Compound  Symmetry  Method  Result
C14H15FN4O4  P-1  r²SCAN+rVV10  mean Bader charge (C) 0.60 e; mean Bader charge (H) 0.16 e; mean Bader charge (O) -1.21 e; mean Bader charge (N) -1.32 e; mean Bader charge (F) -0.69 e
IrNb3(PO4)6  R3  r2SCAN meta-GGA  mean Bader charge (Ir) 1.75 e; mean Bader charge (Nb) 3.03 e; mean Bader charge (P) 3.91 e; mean Bader charge (O) -1.43 e
Ba8Y4CuW3O24  I4/mmm  r²SCAN+U  mean Bader charge (Ba) 1.58 e; mean Bader charge (Y) 2.19 e; mean Bader charge (Cu) 1.20 e; mean Bader charge (W) 3.22 e; mean Bader charge (O) -1.34 e
Na6I5Cl  C2/m  r²SCAN+rVV10  mean Bader charge (Na) 0.87 e; mean Bader charge (I) -0.86 e; mean Bader charge (Cl) -0.91 e
La2PdPtZn4  Amm2  r2SCAN meta-GGA  mean Bader charge (La) 1.45 e; mean Bader charge (Pd) -1.06 e; mean Bader charge (Pt) -1.41 e; mean Bader charge (Zn) -0.11 e
PdCr2O6  Pnnm  r²SCAN+U  mean Bader charge (Pd) 1.53 e; mean Bader charge (Cr) 2.09 e; mean Bader charge (O) -0.95 e
VCrRuSi  F-43m  r2SCAN meta-GGA  mean Bader charge (V) 0.98 e; mean Bader charge (Cr) 0.35 e; mean Bader charge (Ru) -1.15 e; mean Bader charge (Si) -0.18 e
YScPt6  P4/mmm  r2SCAN meta-GGA  mean Bader charge (Y) 1.79 e; mean Bader charge (Sc) 1.72 e; mean Bader charge (Pt) -0.59 e
Na2ScF5  Cmcm  r2SCAN meta-GGA  mean Bader charge (Na) 0.91 e; mean Bader charge (Sc) 2.25 e; mean Bader charge (F) -0.81 e
Sr2RhIr3Sb4  P-4m2  r2SCAN meta-GGA  mean Bader charge (Sr) 1.42 e; mean Bader charge (Rh) -0.55 e; mean Bader charge (Ir) -1.17 e; mean Bader charge (Sb) 0.30 e
Y4Si2C  C2/m  r2SCAN meta-GGA  mean Bader charge (Y) 1.48 e; mean Bader charge (Si) -1.78 e; mean Bader charge (C) -2.36 e
Ca5Pd4Zn  P4/mmm  r2SCAN meta-GGA  mean Bader charge (Ca) 1.32 e; mean Bader charge (Pd) -1.39 e; mean Bader charge (Zn) -1.07 e